1. NbVFe [Imma], (010) biaxial strain, ε = +2.4%: r2SCAN (remark: doubtful) distance from niobium to the furthest atom in its first coordination sphere 3.024 Å, strain component in the direction normal to (010) -1.918 %
2. Y2ScInO [P4/mmm]: SevenNet-l3i5 (machine-learned potential) Hill-averaged shear modulus GH 35.83 GPa, VRH-averaged elastic modulus E 96.01 GPa, stiffness matrix element C11 136.0 GPa, stiffness matrix element C12 62.52 GPa, stiffness matrix element C13 88.96 GPa, stiffness matrix element C33 161.4 GPa
3. ordered Sc0.25In0.375Ga0.375N [P3m1]: r2SCAN unit-cell edge length a 3.400 Å, c-axis length 21.89 Å, ρ_calc 5.724 g/cm3, mean distance to the closest neighbouring atom 2.030 Å
4. CuAgCdSnS2Te2 [C2]: HISS (remark: doubtful) hole effective mass (harmonic mean over directions) 0.300 mₑ
5. Y2Ru3Cu [R-3m]: HSE06 DOS near EF (about ±0.2 eV) 0.579 states/eV per atom
6. HgIn4Sb4Se [R3m]: PBEsol E_f -0.11 eV/atom
7. Mg2Pd [I4/mmm]: HSE06 calculated energy gap 0.00 eV
8. TiIn4N5 [I-4m2]: LDA DOS near EF (about ±0.2 eV) 0.275 states/eV per atom
9. Li3Cl2At [Imm2], (001) biaxial strain, ε = +2.4%: r2SCAN (remark: without LO-TO splitting) highest-frequency Γ mode without LO–TO splitting 366 cm^-1
10. Cu2TiSTe2 [C2/m], on the lattice of Cu2ZrSTe2: HISS+SOC calculated energy gap 0.86 eV
11. BaMg2P2O8 [P-3]: PBEsol static dielectric constant κ 9.0
12. Ti4Al3 [P6/mmm], under +4.5% shear between [1-100] and [0001]: EAM (force field) (remark: doubtful: it relaxed to a cell whose proportions differ from the given one's by over 8%) lowest zone-center optical phonon frequency (negative if imaginary) 136.1 cm^-1
13. Rb2NaCaF6 [Fm-3m]: optB88-vdW (remark: doubtful: a missing or small moment may come from starting with too little spin, or none) DOS near EF (about ±0.2 eV) 2.068 states/eV per atom
14. TaZn2Al [P4/mmm]: HSE06 E_f -0.20 eV/atom
15. ordered Si0.75Ge0.25O2 [P1]: r2SCAN volume per atom 15.2 Å³/atom
16. beta-YDS, (001) biaxial strain, ε = +2%: PBEsol lowest zone-center optical phonon frequency (negative if imaginary) 105.2 cm^-1, average electronic part of the relative permittivity 3.290, mean long-wavelength refractive index 1.814; vs experiment: unstrained Y2Si2O7 (phase not stated): refractive index 1.731 (at 589 nm, least principal value)